Simulation summary

We ran r2SCAN+rVV10 on Hg3Cd7F20 (C2/m) and found that its volumetric mass density is 7.41 g/cm^3, its decomposition energy ΔEd (compound minus competing phases) is 4 meV per atom and its cohesive energy is 3.24 eV/atom.